DFT results

Q: What does HSE06 hybrid DFT give for TiVRh (P2/c)?
A: The volume is 14.3 Å3/atom.